Calculated properties

ωB97X-D3(BJ) predicts that gaseous BMe(OH) (name: hydroxo(methyl)boron) has a Hirshfeld atomic charge of B of 0.11 e, a Hirshfeld charge of the methyl ligand of -0.05 e, a Hirshfeld charge of the hydroxo ligand of -0.06 e, a Hirshfeld spin population ρ_spin(B) of 0.75, a Hirshfeld-partitioned spin population of the methyl fragment of 0.13 and an integrated spin density on the OH ligand (Hirshfeld partitioning) of 0.12.

ωB97X-D3(BJ) predicts that gaseous BMe(OH)2⁺ (doublet, cation of: dihydroxy(methyl)borane) has a Hirshfeld atomic charge of B of 0.45 e, a Hirshfeld charge of the methyl ligand of 0.38 e, a minimum Hirshfeld fragment charge q(OH) of one hydroxo ligand of 0.07 e, a most positive Hirshfeld fragment charge of a hydroxo (OH) ligand of 0.10 e, a Hirshfeld spin population ρ_spin(B) of 0.17 and a Hirshfeld-partitioned spin population of the methyl fragment of 0.63.